First-principles data

formula, symmetry, method, ratio of absorption cross-section to particle volume for a small sphere suspended in water at wavelengths of 400 to 700 nm [μm²/μm³], ratio of absorption cross-section to particle volume for a small sphere suspended in water at wavelengths of 700 to 1350 nm [μm²/μm³]
Mg6RhIr2, P-3m1, r2SCAN, 22, 5.6
Hf4AlC3, P6_3/mmc, r2SCAN, 15, 5.8
Ca3LaSn12, P4/mmm, r2SCAN, 11, 1.9
SrLaMg2Ni, P4/mmm, r2SCAN, 21, 7.5
IrPtGe4, I4_1/amd, r2SCAN, 17, 4.5
Sc2IrGa2, P4/mbm, r2SCAN, 15, 5.9
HfTiNb, C2/m, r2SCAN, 15, 4.4
CoRhSe4, P2/m, r2SCAN+rVV10, 16, 7.1
SrCoSi2, Cmcm, r2SCAN, 19, 8.1
TiNi5P, P4/mmm, r2SCAN, 11, 2.8
LaCu7Zn5, Imm2, r2SCAN, 21, 2.9
Ta4In, C2/m, r2SCAN, 12, 4.3
SrCaCu4Ge2, P-6m2, r2SCAN, 24, 5.5
LaScPt2Zn, I-4m2, r2SCAN, 19, 6.9
CaPtGe2, Cmcm, r2SCAN, 16, 6.7
RhGe2, C2/m, r2SCAN, 10, 4.4